Calculated properties

MACE-MPA-0 (machine-learned potential) gives Cd₂CuTi₆ [Fmmm] an atomic volume of 17.3 A^3/atom.
LDA gives Mo₂S₆Se₂VW [P1] (remark: doubtful: it includes the strain energy of another functional's geometry) a formation energy per atom of -0.96 eV atom⁻¹.
EAM (force field) predicts that hcp Al (+2.4% shear strain between [1-100] and [0001]) has an elastic strain energy of 0.743 meV/atom and a σ_shear of 0.584 GPa.
r2SCAN+SOC predicts that Nb7Au [P4/mmm] has an atomic volume of 17.9 A^3/atom.
HSE03 gives Mg2LaCu2 [I4/mmm] an atomic volume of 21.6 A^3/atom.
MACE-MPA-0 (machine-learned potential) predicts that CdO₃Sr₂ [Immm] has a G_VRH of 47.61 GPa, a polycrystalline Young's modulus (Hill) of 121.8 GPa, a Poisson's ratio (Hill) of 0.279, an aggregate compressional wave velocity VP of 5.187 km s⁻¹, a polycrystalline transverse sound velocity of 2.873 km s⁻¹ and a Debye temperature from elastic constants of 377.3 K.
r²SCAN gives MgO₄Te [I-4] (on the lattice of MgSeO4) (remark: without LO-TO splitting) a highest phonon wavenumber at q = 0 (without LO–TO splitting) of 848 cm⁻¹.
GGA-PBEsol predicts that Al₅As₄P [Imm2] has a formation energy per atom of -0.46 eV atom⁻¹.
r²SCAN gives AsSb₃Se₂Y₆ [C2] a formation energy per atom of -1.71 eV atom⁻¹.
GGA-PBEsol gives BCK [P6₃/mmc] (remark: without LO-TO splitting) a highest phonon wavenumber at q = 0 (without LO–TO splitting) of 954 cm⁻¹.
GGA-PBEsol gives IrPY [P-62m] (remark: without LO-TO splitting) a highest phonon wavenumber at q = 0 (without LO–TO splitting) of 337 cm⁻¹.
r2SCAN-L gives ZrSi2C3 [Imm2] (-1.2% biaxial strain in the (100) plane) an elastic strain energy of 5.315 meV/atom and a mean in-plane stress (negative in compression) of -5.650 GPa.
LDA gives cubic diamond (C) (+1.2% biaxial strain in the (110) plane) an elastic strain energy of 5.934 meV/atom and a mean in-plane stress (negative in compression) of 14.87 GPa.
HSE predicts that BaNi₂P₂ [I4/mmm] (at 3 GPa) has a lowest zone-center optical phonon frequency (negative if imaginary) of 51.15 cm⁻¹.
HSE gives Al₅GaN₅P [P3m1] (remark: doubtful: it includes the strain energy of another functional's geometry) a formation energy per atom of -1.11 eV atom⁻¹.
GGA-PBEsol gives inverse Heusler Mn2RuSn [F-43m] (-1% biaxial strain in the (111) plane) (remark: doubtful) a lowest zone-center optical phonon frequency (negative if imaginary) of 204.0 cm⁻¹.